DFT results

| Formula | Space group | Theory | Remark | Highest zone-center phonon [cm⁻¹] |
|---|---|---|---|---|
| RbTlP2Se6 | Imm2 | r2SCAN+rVV10 | without LO-TO splitting | 501 |
| KSbTe2 | Fdd2 | r2SCAN+rVV10 | without LO-TO splitting | 164 |
| Ca2PbF6 | Immm | DFT-HSE06 | without LO-TO splitting | 361 |
| ZnBe(SeCN)4 | I-4 | DFT-r2SCAN | without LO-TO splitting | 2234 |
| PrZr3F15 | R3m | DFT-r2SCAN | without LO-TO splitting | 653 |
| BaGeF6 | R-3m | r2SCAN+rVV10 | without LO-TO splitting | 633 |
| Ga4GeS4 | I-4 | r2SCAN+rVV10 | without LO-TO splitting | 347 |
| Al2VO4(PO4) | P1 | DFT-r2SCAN | without LO-TO splitting | 1185 |